Calculated properties

formation of [Hf(CH3O3S)(OH)3(H2O)2] from [Hf(OH)4(H2O)2], CH3O3S⁻ and H⁺ in aqueous solution with release of H2O, ligand, in any protonation state: methanesulfonate
functional: r2SCAN-D4/SMD//B3LYP-D4 with no outer waters and a literature proton hydration energy
remark: not checked against measurements, and ωB97M-V/SMD's mean absolute error on binding constants is 8.1 log units
base-10 logarithm of the equilibrium constant at 25 °C: 6.8

α-cristobalite SiO2(101), θ(F) = 4.9 nm⁻², reaction Si* + F* + Si(CH3)3(OCH3)(g) → Si(OCH3)* + SiF(CH3)3(g) at a top Si atom (originally bonded to 3 O and 1 F), 1.63 nm² surface cell
functional: r2SCAN+rVV10
remark: not checked against measurements
reaction energy for uptake of the ligand: -0.27 eV